formula & space group & measured & method & calculated energy gap [eV] \\
\hline
zinc-blende ZnS & F$\bar{4}$3m & band gap 3.68 eV (cubic, 298 K) & DD-r2SCANH with spin-orbit coupling & 3.97 \\